Compound & Case & Theory & Remark & Result \\
\hline
La,Sc-codoped m-ZrO2 (P21/c), 6.25% La and 6.25% Sc per cation site, compensating V_O on 3.12% of O sites & zero stress, one Zr28La2Sc2O62 special quasirandom structure (SQS) & hybrid DFT (HSE06) & - & orientationally averaged static dielectric constant, clamped cell 19.7; lowest principal low-frequency permittivity at constant strain, electronic plus ionic 17.1; intermediate principal low-frequency dielectric constant at constant strain, ionic plus electronic 20.3; greatest principal value of the static relative permittivity tensor at zero strain change 21.7 \\
monoclinic (P21/c) Hf0.5Zr0.5O2 with Mg on 6.25% of the cation sites and compensating vacancies on 3.12% of the O sites & clamped to the polar phase's (111) plane at -2% biaxial strain, in its own lowest orientation, one quasi-random Hf15Zr15Mg2O62 cell & DFT (PBEsol) & not checked against measurements; the monoclinic phase is strongly distorted & orientationally averaged static dielectric constant, clamped cell 22.0; static permittivity normal to the film at fixed strain, with its long axis at about 55° to the film's normal, its twofold axis at about 55° to the film's normal and the normal within its acute angle 21.6; direction-averaged optical permittivity 5.00; lowest principal low-frequency permittivity at constant strain, electronic plus ionic 17.5; intermediate principal low-frequency dielectric constant at constant strain, ionic plus electronic 21.7; greatest principal value of the static relative permittivity tensor at zero strain change 26.7 \\
Pca2₁ HfO2 with Si on 6.25% and Ti on 6.25% of the cation sites & zero stress, one Hf28Si2Ti2O64 special quasirandom structure (SQS) & DFT (r2SCAN) & the polar phase is strongly distorted & orientationally averaged static dielectric constant, clamped cell 28.3; static dielectric constant for E ∥ a (long axis), clamped cell 19.0; εb at fixed strain (static) 29.2; low-frequency dielectric constant along [001], the polar axis, at constant strain 36.6 \\
ZrO2:Ho (18.8 cat%) in the monoclinic P21/c phase with compensating V_O on 4.69% of sites & zero stress, one Zr26Ho6O61 special quasirandom structure (SQS) & DFT (PBEsol) & - & orientationally averaged static dielectric constant, clamped cell 19.5; lowest principal low-frequency permittivity at constant strain, electronic plus ionic 17.3; intermediate principal low-frequency dielectric constant at constant strain, ionic plus electronic 20.0; greatest principal value of the static relative permittivity tensor at zero strain change 21.3 \\
polar orthorhombic (Pca21) HfO2 with S on 6.25% of the anion sites & unstrained Hf32O60S4 supercell & DFT (r2SCAN) & - & orientationally averaged static dielectric constant, clamped cell 25.0; static dielectric constant for E ∥ a (long axis), clamped cell 21.4; εb at fixed strain (static) 25.0; low-frequency dielectric constant along [001], the polar axis, at constant strain 28.7 \\
coherent, periodic (001) multilayer of perovskite-phase BaTiO3 and BaZrO3 & 2 and 2 cation planes in turn, stress-free, space group Pnc2, pseudocubic axes a ≤ b, single domain at 0 K and fixed strain & DFT (LDA) & the same calculation in r2SCAN+rVV10 missed its lab check; the cell is polar, so this may be a frozen ferroelectric's response & isotropic average of the static dielectric tensor 40.3; zero-frequency relative permittivity along the layer normal 55.9; a-axis static dielectric constant 32.6; static εr along b 32.6; static dielectric constant along c 55.9 \\
monoclinic HfO2, space group P21/c, with La on 6.25% and V on 6.25% of cation sites & zero stress, one Hf28La2V2O64 special quasirandom structure (SQS) & DFT (LDA) & - & orientationally averaged static dielectric constant, clamped cell 20.9; lowest principal low-frequency permittivity at constant strain, electronic plus ionic 16.3; intermediate principal low-frequency dielectric constant at constant strain, ionic plus electronic 22.1; greatest principal value of the static relative permittivity tensor at zero strain change 24.2 \\
monoclinic HfO2, space group P21/c, with Al on 6.25% and W on 3.12% of cation sites & zero stress, one Hf29Al2WO64 special quasirandom structure (SQS) & hybrid DFT (HSE06) & - & orientationally averaged static dielectric constant, clamped cell 17.7; lowest principal low-frequency permittivity at constant strain, electronic plus ionic 14.8; intermediate principal low-frequency dielectric constant at constant strain, ionic plus electronic 18.2; greatest principal value of the static relative permittivity tensor at zero strain change 20.2 \\